Compound  Symmetry  Theory  Calculated GLLB-SC band gap [eV]
Mg$_2$FeH$_6$  Fm-3m, #225  GLLB-SC  3.75